InGaZnO4 with an amorphous structure, O atom (bonded to 2 In and 2 Ga; to 1 In and 2 Ga without the defect; 3.25 Å from the defect) at an O vacancy holding two H (charge +2; as one H on metal and a hydroxyl; the missing O was bonded to 2 Ga and 1 Zn; nearest metals Ga at 1.8 Å, Ga at 1.9 Å, Zn at 2.5 Å, Zn at 3.9 Å and Ga at 3.9 Å) by HSE06 on r2SCAN geometries (remark: such values missed their lab check; a learned potential made the glass) -> ¹⁷O QCC (C_Q) -2.99 MHz